Q: What does DD-PBE0 on HSE06 geometries give for a vacancy–S defect pair (V_Ga–S_As) in zinc-blende GaAs (charge 0, spin 1, about Cs symmetry, nucleus: As with 4 Ga at 2.45 to 2.48 Å, 4.11 Å from the atom with the most spin, mean of 2 alike) (remark: the ground state is unsure; the isotropic part lacks core polarization)?
A: The ⁷⁵As isotropic hyperfine coupling constant a_iso is 11.0 MHz and the ⁷⁵As anisotropic HFCC (A∥ − A_iso)/2 is 7.89 MHz.